First-principles data

crystal & case & theory & remark & segregation energy from a substitutional site in bulk IrAl (negative if bound) [eV] \\
\hline
Mg_Al at the Σ3 (112)[1$\bar{1}$0] STGB in CsCl-type IrAl & substituting on the most open Al site, one solute atom per 0.88 nm² & r2SCAN & not checked against measurements & 0.08 \\